First-principles data

| crystal | case | method | remark | result |
|---|---|---|---|---|
| an isolated pair of neutral Mg and Cr atoms | lowest electronic state found, relative to the separate atoms | scalar-relativistic CCSD(T) | not checked against measurements | two-body interaction energy at 1 Å separation 64.43 eV; two-body interaction energy at 1.1 Å separation 42.14 eV; two-body interaction energy at 1.2 Å separation 27.92 eV; two-body interaction energy at 1.3 Å separation 19.20 eV; two-body interaction energy at 1.4 Å separation 13.36 eV; two-body interaction energy at 1.5 Å separation 9.477 eV |
| an isolated pair of neutral Co and Hg atoms | lowest electronic state found, relative to the separate atoms | scalar-relativistic PBE0 | not checked against measurements | two-body interaction energy at 0.8 Å separation 453.2 eV; two-body interaction energy at 0.9 Å separation 276.5 eV; two-body interaction energy at 1 Å separation 175.0 eV; two-body interaction energy at 1.1 Å separation 113.1 eV; two-body interaction energy at 1.2 Å separation 74.19 eV; two-body interaction energy at 1.3 Å separation 49.06 eV |
| neutral Be atom interacting with a neutral Pt atom in vacuum | pair energy minus the sum of the isolated-atom energies, lowest state found | scalar-relativistic PBE0 | not checked against measurements; lacks spin-orbit coupling, which matters here | two-body interaction energy at 1.3 Å separation 5.118 eV; two-body interaction energy at 1.4 Å separation 1.405 eV; two-body interaction energy at 1.5 Å separation -0.893 eV; two-body interaction energy at 1.6 Å separation -2.255 eV |
| neutral Si atom interacting with a neutral Nb atom in vacuum | pair energy minus the sum of the isolated-atom energies, lowest state found | scalar-relativistic ωB97M-V | not checked against measurements | two-body interaction energy at 1.8 Å separation 0.146 eV; two-body interaction energy at 2 Å separation -1.860 eV |
| neutral Sc atom interacting with a neutral Br atom in vacuum | pair energy minus the sum of the isolated-atom energies, lowest state found | scalar-relativistic ωB97M-V | not checked against measurements | two-body interaction energy at 0.25 Å separation 7971.8 eV; two-body interaction energy at 0.3 Å separation 5201.3 eV; two-body interaction energy at 0.35 Å separation 3599.3 eV; two-body interaction energy at 0.4 Å separation 2560.2 eV; two-body interaction energy at 0.45 Å separation 1795.7 eV; two-body interaction energy at 0.5 Å separation 1293.7 eV |
| neutral Sr atom interacting with a neutral Nb atom in vacuum | pair energy minus the sum of the isolated-atom energies, lowest state found | scalar-relativistic MP2 | not checked against measurements; less sure, as one determinant describes the pair poorly | two-body interaction energy at 2.2 Å separation 1.214 eV; two-body interaction energy at 2.4 Å separation 0.226 eV; two-body interaction energy at 2.6 Å separation -0.252 eV |
| neutral As atom interacting with a neutral Pb atom in vacuum | pair energy minus the sum of the isolated-atom energies, lowest state found | scalar-relativistic r2SCAN | not checked against measurements; lacks spin-orbit coupling, which matters here | two-body interaction energy at 1.8 Å separation 4.315 eV; two-body interaction energy at 2 Å separation -0.134 eV; two-body interaction energy at 2.2 Å separation -1.805 eV |
| neutral La atom interacting with a neutral Lu atom in vacuum | pair energy minus the sum of the isolated-atom energies, lowest state found | scalar-relativistic PBE0 | not checked against measurements | two-body interaction energy at 0.4 Å separation 8487.0 eV; two-body interaction energy at 0.45 Å separation 5836.5 eV; two-body interaction energy at 0.5 Å separation 4149.3 eV; two-body interaction energy at 0.6 Å separation 2248.5 eV; two-body interaction energy at 0.7 Å separation 1273.8 eV; two-body interaction energy at 0.8 Å separation 752.2 eV |
| neutral Ar atom interacting with a neutral In atom in vacuum | pair energy minus the sum of the isolated-atom energies, lowest state found | scalar-relativistic Hartree-Fock | not checked against measurements | two-body interaction energy at 3.25 Å separation 0.142 eV |
| an isolated pair of neutral Se and Tl atoms | lowest electronic state found, relative to the separate atoms | scalar-relativistic ωB97M-V | not checked against measurements | two-body interaction energy at 0.8 Å separation 613.1 eV; two-body interaction energy at 0.9 Å separation 376.7 eV; two-body interaction energy at 1 Å separation 233.5 eV |
| neutral B atom interacting with a neutral Y atom in vacuum | pair energy minus the sum of the isolated-atom energies, lowest state found | scalar-relativistic LDA | not checked against measurements | two-body interaction energy at 0.9 Å separation 59.53 eV; two-body interaction energy at 1 Å separation 35.43 eV; two-body interaction energy at 1.1 Å separation 20.84 eV; two-body interaction energy at 1.2 Å separation 12.15 eV; two-body interaction energy at 1.3 Å separation 6.926 eV; two-body interaction energy at 1.4 Å separation 3.607 eV |
| neutral Kr atom interacting with a neutral Sb atom in vacuum | pair energy minus the sum of the isolated-atom energies, lowest state found | scalar-relativistic ωB97M-V | not checked against measurements | two-body interaction energy at 1.3 Å separation 72.89 eV; two-body interaction energy at 1.4 Å separation 50.87 eV; two-body interaction energy at 1.5 Å separation 35.53 eV; two-body interaction energy at 1.6 Å separation 24.84 eV; two-body interaction energy at 1.8 Å separation 12.27 eV; two-body interaction energy at 2 Å separation 6.258 eV |